Calculated properties

optB86b-vdW predicts that a bilayer of MoSiGeN4 (N-Si-N-Mo-N-Ge-N from the bottom) in AbBcBbA BcCaCcB stacking (sites lettered from the bottom, anions in capitals) (remark: not checked against measurements) has a d_int (distance between the layers' facing atomic planes) of 2.946 Å, an electrostatic potential of the top vacuum region relative to the bottom one of -950.8 mV, an interlayer shear mode of rigid layers of 15.9 cm⁻¹ and a rigid-layer breathing mode frequency of 29.8 cm⁻¹. r2SCAN+rVV10 predicts that a parallel bilayer of WSi2N4 in AbBcBbA BcCaCcB stacking (under a vertical pressure of 8 GPa, sites lettered from the bottom, anions in capitals) (remark: not checked against measurements) has a d_int (distance between the layers' facing atomic planes) of 2.600 Å, an electrostatic potential of the top vacuum region relative to the bottom one of 339.4 mV, an interlayer shear mode of rigid layers of 26.9 cm⁻¹, a rigid-layer breathing mode frequency of 53.2 cm⁻¹, an average electrostatic potential at the top-layer atoms relative to the bottom-layer atoms of 330.9 mV and a net number of electrons transferred per unit area from the lower layer to the upper layer of -8.13 ×10¹² cm⁻².